{"compound": "amorphous InGaZnO4", "system": "O atom (bonded to 1 In, 2 Ga and 1 Zn; 3.96 Å from the defect) at interstitial H (charge -1; as H on metal; nearest metals Ga at 1.6 Å, Ga at 2.1 Å, Zn at 3.3 Å, In at 3.3 Å and Ga at 3.3 Å)", "method": "r2SCAN", "remark": "such values missed their lab check; a learned potential made the glass; usually not the lowest form at this charge", "¹⁷O QCC (C_Q) [MHz]": -3.48, "EFG asymmetry parameter η": 0.81}
{"compound": "amorphous 2:2:1 indium-gallium-zinc oxide", "system": "O atom (bonded to 1 In and 3 Ga at 1.85 to 2.36 Å), quenched, defect-free, sample ID 5", "method": "HSE06 on r2SCAN geometries", "remark": "such values missed their lab check; a learned potential made the glass", "¹⁷O QCC (C_Q) [MHz]": 2.98}
{"compound": "amorphous In-Ga-Zn oxide (In:Ga:Zn = 4:2:3)", "system": "O atom (bonded to 2 In and 1 Zn at 1.86 to 2.05 Å), defect-free, quenched sample 6", "method": "HSE06 on r2SCAN geometries", "remark": "such values missed their lab check; a learned potential made the glass", "¹⁷O QCC (C_Q) [MHz]": 5.73}
{"compound": "amorphous 4:1:1 indium-gallium-zinc oxide", "system": "O atom (bonded to 4 In; 2.71 Å from the defect) at interstitial H (charge -1; as H on metal; nearest metals In at 1.8 Å, In at 2.0 Å, In at 2.9 Å, In at 3.0 Å and Ga at 3.0 Å)", "method": "r2SCAN", "remark": "such values missed their lab check; a learned potential made the glass; usually not the lowest form at this charge", "¹⁷O QCC (C_Q) [MHz]": -2.00, "EFG asymmetry parameter η": 0.56}
{"compound": "amorphous 1:1:2 indium-gallium-zinc oxide", "system": "O atom (bonded to 1 Ga and 3 Zn; 3.21 Å from the defect) at interstitial H (charge -1; as H on metal; nearest metals Zn at 1.5 Å, In at 2.0 Å, In at 3.3 Å, Zn at 3.6 Å and In at 3.7 Å)", "method": "r2SCAN", "remark": "such values missed their lab check; a learned potential made the glass; usually not the lowest form at this charge; includes a lasting rearrangement of the glass; the sign means little, as η is near 1", "¹⁷O QCC (C_Q) [MHz]": -1.99, "EFG asymmetry parameter η": 1}
{"compound": "amorphous 1:3:2 indium-gallium-zinc oxide", "system": "O atom (bonded to 3 Ga at 1.86 to 1.93 Å), quenched, defect-free, sample ID 5", "method": "HSE06 on r2SCAN geometries", "remark": "such values missed their lab check; a learned potential made the glass", "¹⁷O QCC (C_Q) [MHz]": 5.94}
{"compound": "amorphous 1:1:4 indium-gallium-zinc oxide", "system": "O atom (bonded to 1 Ga and 3 Zn; 3.00 Å from the defect) at an O vacancy holding one H (charge -1; as H on metal; the missing O was bonded to 2 Ga and 1 Zn; nearest metals Ga at 1.8 Å, Zn at 1.9 Å, Ga at 2.7 Å, Ga at 3.1 Å and Ga at 3.4 Å)", "method": "r2SCAN", "remark": "such values missed their lab check; a learned potential made the glass; it may ionize in a larger cell; metals trap two of the electrons, and in HSE06 such forms are almost never as stable as charge +1", "¹⁷O QCC (C_Q) [MHz]": -2.46, "EFG asymmetry parameter η": 0.66}